First-principles data

| compound | system | theory | remark | result |
|---|---|---|---|---|
| methylated amorphous SiO2 with 2.8 Si-CH3/nm² and 1.4 OH/nm² (model of SiOCH) | reaction O-H* + SiH3(nBu) → O-SiH2(nBu)* + H2 (SiH3(nBu) = butylsilane), surface cell area 1.45 nm², p = 10 Pa | transition-state theory on ωB97M-V//r2SCAN+rVV10 | r2SCAN+rVV10 missed its lab check on sticking probabilities; one patch of a glass that a learned potential made; the slab may have a lower form | common logarithm of the net per-site reaction rate in s⁻¹ at 150 °C, competition from other reactions ignored -13.6; common logarithm of the net per-site reaction rate in s⁻¹ at 250 °C, competition from other reactions ignored -11.3; common logarithm of the net per-site reaction rate in s⁻¹ at 350 °C, competition from other reactions ignored -9.8; common logarithm of the net per-site reaction rate in s⁻¹ at 450 °C, competition from other reactions ignored -8.6 |
| bare W(110) | reaction Mo(cht)(CO)3 → Mo(cht)(CO)2* + CO* (Mo(cht)(CO)3 = tricarbonyl(cycloheptatriene)molybdenum), 1.13 nm² cell, gas at 10 Pa | transition-state theory on optB88-vdW//r2SCAN+rVV10 | r2SCAN+rVV10 missed its lab check on sticking probabilities; the adsorbed molecule has a nearly broken bond; the product can fall back, so it assumes a further step that takes 1 s; with estimated vibrations | common logarithm of the net per-site reaction rate in s⁻¹ at 150 °C, competition from other reactions ignored 3.9; common logarithm of the net per-site reaction rate in s⁻¹ at 250 °C, competition from other reactions ignored 3.1; common logarithm of the net per-site reaction rate in s⁻¹ at 350 °C, competition from other reactions ignored 2.6; common logarithm of the net per-site reaction rate in s⁻¹ at 450 °C, competition from other reactions ignored 2.1 |
| β-phase Si3N4(0001) covered by 6.0 OH and 6.0 NH per nm² | reaction O-H* + MoO2Cl2 → O-MoO2Cl* + HCl at a full inhibitor layer of (dimethylamino)trimethylsilane (bound by SiMe3(NMe2) + H* → SiC3H9* + C2H7N; 2.0 per nm²), surface cell area 1.50 nm², p = 10 Pa | transition-state theory on r2SCAN+rVV10 | not checked against measurements; from a constrained structure, not a true saddle; the slab has a lower form; with estimated vibrations | common logarithm of the net per-site reaction rate in s⁻¹ at 250 °C, competition from other reactions ignored -7.7; common logarithm of the net per-site reaction rate in s⁻¹ at 400 °C, competition from other reactions ignored -6.1; common logarithm of the net per-site reaction rate in s⁻¹ at 550 °C, competition from other reactions ignored -5.0 |
| Ru(0001), with a quarter layer of O in hcp hollows (2×2) | reaction SiMe3(NMe2) → SiMe3* + NMe2* (SiMe3(NMe2) = (dimethylamino)trimethylsilane), 1.01 nm² cell, gas at 10 Pa | transition-state theory on r2SCAN+rVV10 | this method missed its lab check on sticking probabilities; a higher saddle may lie on the way; with estimated vibrations | common logarithm of the net per-site reaction rate in s⁻¹ at 150 °C, competition from other reactions ignored 3.8; common logarithm of the net per-site reaction rate in s⁻¹ at 250 °C, competition from other reactions ignored 2.6; common logarithm of the net per-site reaction rate in s⁻¹ at 350 °C, competition from other reactions ignored 1.7; common logarithm of the net per-site reaction rate in s⁻¹ at 450 °C, competition from other reactions ignored 0.6 |
| amorphous Al2O3 with 7.2 OH per 100 Å² of surface | reaction O-H* + MoOCl4 → O-MoOCl3* + HCl at a full inhibitor layer of acetylacetone (enol) (bound by Hacac + OH* → C5H7O2* + H2O; 3.6 per nm²), less one molecule per cell,, surface cell area 1.11 nm², p = 10 Pa | transition-state theory on rev-vdW-DF2//r2SCAN+rVV10 | not checked against measurements; from a constrained structure, not a true saddle; one patch of a glass that a learned potential made; the slab has a lower form; with estimated vibrations | common logarithm of the net per-site reaction rate in s⁻¹ at 250 °C, competition from other reactions ignored 2.6; common logarithm of the net per-site reaction rate in s⁻¹ at 400 °C, competition from other reactions ignored 1.9; common logarithm of the net per-site reaction rate in s⁻¹ at 550 °C, competition from other reactions ignored 1.5 |